Simulation summary

Formula  Functional  Remark  0 K thermochemical threshold energy [eV]
electron-impact cracking of HfCl4(NH3) gas to HfCl4⁺ + NH3 + 2e⁻  B2GP-PLYP-D3(BJ)//ωB97X-D3(BJ)  not checked against measurements  12.41
gas-phase dissociative electron attachment e⁻ + GeCl2(NMe2) → GeCl(NMe2) + Cl⁻  PBE0-D3(BJ)//ωB97X-D3(BJ)  not checked against measurements  -1.42